First-principles data

According to r2SCAN, the (001) surface of Mn2Al3Ge in C2 has a specific surface energy of 1.0 J/m². According to r2SCAN+rVV10, AgInSnSe4 in I-4 has a B0 of 35 GPa. At the r2SCAN level, the Er-Zr-Hg compound ErZr3Hg4 in No. 229 shows a formation energy from the elements of -0.3 eV atom⁻¹. According to Boltzmann equation in PET-MAD, on a structure that the potential relaxed and DFT didn't, C8 Mg1 Si8 in No. 164 (temperature: 300) has a mean LTC at 300 K (phonon Boltzmann equation, machine-learned force field) of 110.33 W/mK, a BTE-calculated κ_latt in the direction of easiest heat flow at 300 K (ML interatomic potential) of 137.97 W/mK, a κL along the lowest-κ direction at 300 K (MLIP, BTE) of 55.06 W/mK, a max-to-min anisotropy ratio of the phonon thermal conductivity at 300 K from BTE calculations with a machine-learned force field of 2.51, an isotopically pure mean κL at 300 K (MLIP, BTE) of 126.40 W/mK and a MLIP-BTE average phonon linewidth normalized by frequency at 300 K of 0.25 %. According to r2SCAN, B3 O1 Sc2 in No. 166 (spin-orbit: if heavy) has a r2SCAN resistivity of a square wire of width 8 nm at 300 K, including any spin-orbit correction of 30.4 μΩ cm. At the r2SCAN level, the niobium molybdenum oxide Nb8Mo6O7 in No. 123 shows a modulus of rigidity of 123 GPa and a tensile modulus of 318 GPa. According to r2SCAN, the (11-1) surface of calcium palladium oxide Ca7Pd3O12 in No. 5 has a specific surface energy of 1.0 J/m². According to r2SCAN, rock-salt RaSe in Fm-3m has an atomic volume of 40 Å3/atom. According to r2SCAN+rVV10, the Ba-Mn-Sn-Bi compound BaMnSnBi in No. 139 has a largest atom-resolved magnetic moment of 4.24 μ_B, a magnetization of 0.00 T, an abs(P(EF)) of 0.00 % and a lowest energy among non-FM spin configurations, referenced to FM of -286 meV per magnetic atom. At the r2SCAN+U with independent particles and HSE06's gap, at long wavelengths level, the lanthanum molybdenum oxide LaMoO3 in No. 62 (gap: HSE06, wavelength: 589, thickness: 500) shows a zero-frequency IPA refractive index n(0) of 2.33 and an IPA birefringence Δn(0) in the static limit of 0.039. At the r2SCAN level, AuCu3-type YSn3 shows a net magnetic moment μ of 0.0 μB per atom. At the r2SCAN level, famatinite (Cu3SbS4) shows a modulus of rigidity of 30 GPa and a tensile modulus of 80 GPa. According to r2SCAN+rVV10, Ge2 Se1 Zn1 in No. 160 has a net magnetic moment μ of 0.0 μB per atom. According to Boltzmann equation in r2SCAN, the yttrium niobium oxide YNb3O6 in No. 189 (temperature: 300) has a lattice thermal conductivity (κxx + κyy + κzz)/3 at 300 K in r2SCAN of 32.6 W/mK, a r2SCAN BTE phonon thermal conductivity κph in the direction of poorest heat conduction at 300 K of 16.17 W/mK, a ratio of maximum to minimum directional lattice thermal conductivity at 300 K from the Boltzmann transport equation with the r2SCAN functional of 2.53, an average frequency-normalised phonon linewidth at 300 K (Boltzmann transport, r2SCAN) of 0.41 % and a relative coherence contribution to the lattice thermal conductivity at 300 K (BTE, r2SCAN) of 0.53 %. According to Boltzmann equation in PET-MAD, on a structure that the potential relaxed and DFT didn't, CuIrO2 in R-3m (temperature: 300) has a mean LTC at 300 K (phonon Boltzmann equation, machine-learned force field) of 20.18 W/mK, a BTE-calculated κ_latt in the direction of easiest heat flow at 300 K (ML interatomic potential) of 20.53 W/mK, a κL along the lowest-κ direction at 300 K (MLIP, BTE) of 19.48 W/mK, a max-to-min anisotropy ratio of the phonon thermal conductivity at 300 K from BTE calculations with a machine-learned force field of 1.05, an isotopically pure mean κL at 300 K (MLIP, BTE) of 20.68 W/mK and a MLIP-BTE average phonon linewidth normalized by frequency at 300 K of 3.64 %. According to r2SCANh, the bismuth titanium oxide Bi2Ti3O9 in No. 4 has a net magnetic moment μ of 0.0 μB per atom. According to r2SCAN, B2 Bi1 Hf3 S1 Sc1 in No. 156 has a formation energy from the elements of -0.9 eV atom⁻¹. According to r2SCAN's bands fitted to HSE06's (with spin-orbit coupling), Ga4 Ge3 N4 O8 Si1 in No. 3 (temperature: 300, bands: hse06, carriers: electrons, doping: 19) has a band-gap energy of the bands employed, from HSE06 with spin-orbit coupling (SOC) of 4.02 eV. According to r2SCAN, the potassium lithium telluride K5Li2Te2 in No. 129 has a net magnetic moment μ of 0.0 μB per atom. According to r2SCAN+D4, the titanium selenide TiSe5 in No. 63 has a B0 of 30 GPa. According to r2SCAN, Gd3Si3B in Imm2 has a largest atom-resolved magnetic moment of 7.24 μ_B, a magnetization of 0.00 T, an abs(P(EF)) of 0.00 % and a lowest energy among non-FM spin configurations, referenced to FM of -11 meV per magnetic atom. According to r2SCAN, ScCu3Ga2 in P63/mmc has a modulus of rigidity of 55 GPa and a tensile modulus of 143 GPa. According to r2SCAN, VMoH4 in P4/mmm has a ρ of 6.11 g/cm3, an energy above the lowest-energy combination of other phases of 21 meV atom⁻¹, an energy of cohesion of 3.39 eV atom⁻¹ and an electronic DOS g(EF) of 0.40 per eV per atom. According to r2SCAN, Fe3 Ga1 Ge1 Te3 in No. 164 has an atomic volume of 23 Å3/atom. At the r2SCAN+U level, the barium strontium manganese oxide BaSr3Mn4O12 in No. 187 (remark: without LO-TO splitting) shows a maximum zone-center phonon frequency (no LO-TO splitting) of 796 1/cm. According to rev-vdW-DF2, the niobium sulfide Nb3S2 in No. 139 has a net magnetic moment μ of 0.0 μB per atom. According to r2SCAN, SnO2 in C2/m has a net magnetic moment μ of 0.0 μB per atom. According to PBEsol, cubic titanium trialuminide has an atomic volume of 15 Å3/atom. At the PBEsol level, the lithium nickel phosphide LiNi2P2 in No. 139 shows a net magnetic moment μ of 0.0 μB per atom. According to r2SCAN, the potassium titanium fluoride KTi2F6 in No. 225 has a reflectance difference between polarizations at 633 nm of 0 points, a mean imaginary relative permittivity ε″ due to interband transitions in the 800–2500 nm range of 0.0, a volume-normalized absorption cross-section of a small spherical particle in water, averaged over λ = 700–1350 nm of 31.4 μm² per μm³ and a volume-normalized absorption cross-section of a small spherical particle in water, averaged over λ = 400–700 nm of 0.6 μm² per μm³. At the r2SCAN+U level, MgCr2O4 in Fd-3m shows a modulus of rigidity of 77 GPa and a tensile modulus of 202 GPa. According to r2SCAN+rVV10, Ge1 In1 N3 Zn1(301) surface in No. 20 has a specific surface energy of 2.0 J/m².